With PBE+U, we obtain for Li2MnCrF7 (Imma) an a of 7.590 Å, a b lattice parameter of 10.58 Å and a c of 7.059 Å. Calculations on the lanthanum manganese germanide LaMn2Ge2 (I4/mmm, tetragonal) (biaxial ε_∥ = -1.5%, (001) plane) with GGA-PBE yield an a of 3.995 Å, a c of 11.32 Å, a mass density of 7.244 g/cm³, a nearest-neighbor distance averaged over all atoms of 2.583 Å, a shortest La–neighbor distance in the first coordination shell of 3.168 Å and a longest La–X distance (X = first-shell neighbor) of 3.464 Å. Experiment gives unstrained LaMn2Ge2 (ThCr2Si2 type, I4/mmm) a = 4.198, c = 10.985 Å (powder, X-ray diffraction). With GGA-PBEsol, we obtain for FeTeS (Pmn21, orthorhombic) an a of 3.613 Å, a b lattice parameter of 4.773 Å, a c of 5.776 Å, a mass density of 7.184 g/cm³, a nearest-neighbor distance averaged over all atoms of 2.332 Å and a shortest Te–neighbor distance in the first coordination shell of 2.453 Å. Calculations on NiCO3 (R-3c, rhombohedral) (ε_[11-20] = -1%, uniaxial) with r²SCAN yield an a of 4.595 Å, a c of 14.67 Å, a mass density of 4.437 g/cm³, a nearest-neighbor distance averaged over all atoms of 1.442 Å, a shortest O–neighbor distance in the first coordination shell of 1.289 Å and a longest O–X distance (X = first-shell neighbor) of 1.289 Å. Measurements on unstrained NiCO3 (calcite type, R-3c) find a = 4.598, c = 14.723 Å (299 K, X-ray diffraction) and a density of 4.39 g/cm³.